First-principles data

Crystal & Symmetry & Method & Volume [Å³/atom] \\
\hline
neodymium ruthenium boride (Nd2Ru5B4) & No. 69 & DFT-r2SCAN & 14.1 \\